First-principles data

At the r²SCAN level, Ca2Au4ZnGaIn2 in C222, orthorhombic shows a minimum optical phonon frequency ω_min at the Γ point (imaginary modes negative) of 34.95 1/cm.